DFT results

* Fe15O16 [C2/m]: r2SCAN+U band gap pressure coefficient -7.8 meV/GPa, calculated change in band gap per unit volumetric strain 1.25 eV, calculated hydrostatic deformation potential of the lowest direct gap (dE/d ln V) 1.43 eV, volume dependence of the magnetic moment, ∂ln m/∂ln V 0.12, modulus of hydrostatic compression 159 GPa
* PmBiO4 [C2/c]: r2SCAN shifted to the HSE06 gap (remark: 4f levels left out) calculated energy difference ΔE (absorption onset minus band gap) 0.16 eV, direct absorption edge (α = 10 μm⁻¹) 3.12 eV, absorption coefficient at 589 nm from direct transitions 0.00 per μm, ideal solar cell efficiency η (thickness L = 0.5 μm, direct absorption) 12.8 %
* ScHfCo2 [P4/mmm]: DFT (r2SCAN) ΔE_f -0.38 eV/atom
* La4MgFe [F-43m]: DFT (r2SCAN) maximum local spin magnetic moment μ_spin within a sphere 2.37 Bohr magnetons, average spin splitting within 1 eV below the valence band maximum 0.023 eV, average spin splitting in the lowest 1 eV of unoccupied states 0.024 eV, stabilization energy of the best altermagnetic state over the best competing magnetic state 2.8 meV per magnetic atom
* ZrNi5B2 [Immm]: DFT (r2SCAN) C11 331 GPa, C12 173 GPa, C13 197 GPa, C22 430 GPa, C23 135 GPa, C33 372 GPa
* La2NbIr4Si3 [P-4m2]: DFT (r2SCAN) magnetisation μ_0M 0.021 T, spin polarization at E_F 5 %
* FrLiMgSe2 [I-4m2]: r2SCAN+rVV10 n-type DOS effective mass 0.22 m_e, effective density of states in the conduction band at room temperature 2.7e+18 cm⁻³, splitting between the lowest and second-lowest conduction bands 1.02 eV, effective mass of holes 2.4 m_e, hole density-of-states effective mass 6.6 m_e, N_v at room temperature 4.2e+20 cm⁻³
* C18H12AuS12 [P-1]: r2SCAN+rVV10 (ρλ)_max (worst transport axis) 296 ×10⁻¹⁶ Ω m², transport spin polarization 5 %